DFT results

At the r2SCAN+U+rVV10 level, K₂Fe₂Cl₇ (potassium iron chloride) [C2/m] (remark: elastically unstable) shows a crystal density of 2.11 g/cc.
According to r2SCAN+rVV10, At1 Np1 O1 [P4/nmm] has a mean Bader effective charge Q_B of Np of 1.99 e, a mean Bader effective charge Q_B of O of -1.35 e and a mean Bader effective charge Q_B of At of -0.63 e.
According to r²SCAN, La₂WCrC₃ (lanthanum tungsten chromium carbide) [Cm] (remark: metallic, and in good metals electrons carry most of the heat) has a bulk-to-shear modulus ratio of 1.62, a speed of sound (longitudinal) of 5.10 km s⁻¹, a transverse sound velocity of 2.97 km s⁻¹, a Debye velocity of 3.29 km s⁻¹, a Debye temperature θ_D of 389 K and a theoretical minimum κ_L of 0.97 W/(m·K).
According to r2SCAN+U, MgV₄O₁₀ (magnesium vanadium oxide) [P-1] has a C24 of 5.2 GPa, a C25 of 4.3 GPa, a C26 of -5.7 GPa, a C34 of -0.4 GPa, a C35 of 11.3 GPa and a C36 of 16.1 GPa.
According to r2SCAN+rVV10, RbMgRuBr₆ (rubidium magnesium ruthenium bromide) [P312] has a hole effective mass m_h* in the (001) plane of 7.3 m0 and a m*_h,∥c of 9.2 m0.
According to r²SCAN, rock-salt ZrC [Fm-3m] has an ε_2^inter(3 eV) of 10 and an ε_2^inter(5 eV) of 9.2.
At the HSE06 level, C₈H₁₆N₂O₃ [P-1] shows a calculated minimum direct energy gap of 6.18 eV and a calculated E_g^SOC of 6.15 eV.
According to r²SCAN, HfVB4 [Immm] has an occupation n_5d per Hf atom of 3.1, a mean energy of the filled hafnium 5d states measured from the Fermi level of -4.81 eV, an occupation n_3d per V atom of 3.8, a mean energy of the filled vanadium 3d states measured from the Fermi level of -2.74 eV, an occupation n_2p per B atom of 2.5 and a mean energy of the filled boron 2p states measured from the Fermi level of -5.57 eV.
At the r²SCAN level, La₃TiAs₅ (lanthanum titanium arsenide) [P6₃/mcm] shows a DOS(E_F) of 0.23 per eV per atom.
According to r²SCAN, recoil-free γ-ray resonance absorption by tin-119 in La₄Cu₂Sn₅ intermetallic [C2/m] has an average isomer shift relative to CaSnO₃ or SnO₂ of 1.96 mm/s.
At the r2SCAN shifted to the HSE06 gap level, wurtz-stannite Cu₂HgSiSe₄ shows a n (E ∥ a, λ = 589 nm) of 3.23, an index of refraction for b-polarized light (589 nm) of 3.22 and a n_c(589 nm) of 3.25.
According to r²SCAN, InNb₄S₈ (indium niobium sulfide) [F-43m] has an intraband plasma frequency of 1.09 eV, a root-mean-square Fermi velocity of 1.29 ×10⁵ m/s and a product of resistivity and mean free path of 54.4 ×10⁻¹⁶ Ω m².
At the r2SCAN+rVV10 shifted to the HSE06 gap level, C₁₅H₁₇ClCuN₂O₂ [P-1] shows a refractive index at 589 nm in a direction 24° from the a axis of 1.58, a n(589 nm) at 37° from the b axis of 1.91 and an index of refraction at 589 nm for light polarized 29° from the c-axis of 2.03.
At the r2SCAN+rVV10 level, C₈H₁₀N₂ [P2₁/c] shows a mean Bader effective charge Q_B of C of 0.28 e, a mean Bader effective charge Q_B of H of 0.05 e and a mean Bader effective charge Q_B of N of -1.33 e.
At the r2SCAN+rVV10 level, La2YInN [P4/mmm] shows a La 5d contribution to N(E_F) in states per eV per La atom of 0.60, a La 4f contribution to N(E_F) in states per eV per La atom of 0.054, an Y 4d contribution to N(E_F) in states per eV per Y atom of 0.64, an In 5s contribution to N(E_F) in states per eV per In atom of 0.003, an In 5p contribution to N(E_F) in states per eV per In atom of 0.058 and a N 2p contribution to N(E_F) in states per eV per N atom of 0.036.
At the r²SCAN level, SmMg₂H₇ (samarium magnesium hydride) [P4₁2₁2] shows an incompressibility of 70 GPa.